DFT results

a CuInP2S6-type monolayer of CuSbP2S6, in a form with the mobile ion in the middle plane, moved towards the phosphorus, on the polar form's lattice by LDA (remark: not checked against measurements) => energy relative to the polar form 177.42 meV per 10-atom cell
a CuInP2S6-type monolayer of AgGaP2Se6, in a form with no polar shift, on its own relaxed lattice by r2SCAN (remark: not checked against measurements; it has no polar well) => energy relative to the polar form -0.01 meV per 10-atom cell